Computed values

InGa3Te4 (P3m1)
functional: r²SCAN+D3(BJ)
electron band mass: 0.32 m_0

Pb4SnSe4Te (R3m)
functional: rev-vdW-DF2
remark: doubtful: the gap is so narrow that the bands may be inverted
electron band mass: 0.11 m_0